DFT results

Compound	Symmetry	measured	Functional	Formation energy [eV/atom]
BaNi<sub>3</sub>Si<sub>2</sub>	P6<sub>3</sub>/mmc	-	DFT-r2SCAN	-0.49
BaMgBiF	P4/nmm	-	r2SCAN+rVV10	-2.13
Fe3Co2Ga3	R3m	-	DFT-r2SCAN	-0.07
Ba<sub>3</sub>WO<sub>6</sub>	Fm-3m	-	DFT-r2SCAN	-2.83
Fr<sub>3</sub>Sb<sub>2</sub>Cl<sub>9</sub>	Pnma	-	r2SCAN+rVV10	-1.70
MgTe	F-43m	MgTe (phase not stated): formation enthalpy -50 kcal/mol (298 K)	r2SCAN+rVV10	-1.03
CaMg12	I4/mmm	-	r2SCAN+rVV10	-0.02
BaPtTeO6	P312	-	r2SCANh	-1.55